Calculated properties

MACE-MPA-0 (machine-learned potential) gives RuCo3Ni4Ge4 (P3m1, No. 156) a lowest zone-center optical phonon frequency (negative if imaginary) of 50.65 cm-1.
r2SCAN meta-GGA gives RhCu5 (P2/m, No. 10) a lowest zone-center optical phonon frequency (negative if imaginary) of 84.50 cm-1.
MACE-MPA-0 (machine-learned potential) predicts that RuCoNi2Si8 (R-3m, No. 166) has a lowest zone-center optical phonon frequency (negative if imaginary) of 65.58 cm-1.
DFT (PBEsol) predicts that NaInAsH (P6_3mc, No. 186) has a lowest zone-center optical phonon frequency (negative if imaginary) of 41.70 cm-1.
PET-OMAD-S (machine-learned potential) predicts that Ca2Pd3AgGa4 (P-4m2, No. 115) has a lowest zone-center optical phonon frequency (negative if imaginary) of 47.93 cm-1.
rVV10 predicts that C4H6S (C2/c) has a lowest zone-center optical phonon frequency (negative if imaginary) of 12.46 cm-1.
PET-OMat-S (machine-learned potential) gives Co2AlGe (Fm-3m) a lowest zone-center optical phonon frequency (negative if imaginary) of 185.8 cm-1.
PET-OMat-S (machine-learned potential) predicts that Ti5VRhNi (Pmm2, No. 25) has a lowest zone-center optical phonon frequency (negative if imaginary) of 146.9 cm-1.